Simulation summary

Formula, Space group, Case, Functional, (PF/τ)_max (300 K) [×10¹⁰ W/(m K² s)], (PF/τ)_max (600 K) [×10¹⁰ W/(m K² s)], (PF/τ)_max (900 K) [×10¹⁰ W/(m K² s)]
tetragonal SrCaO2, I41/amd, conduction electrons, HSE06 with spin–orbit coupling, 10, 31, 55